Computed values

Compound	Space group	Functional	Remark	Energy of formation [eV per atom]
monoclinic ScBi<sub>2</sub>SeS<sub>3</sub>Cl	Cm	LDA	doubtful: it includes the strain energy of another functional's geometry	-1.15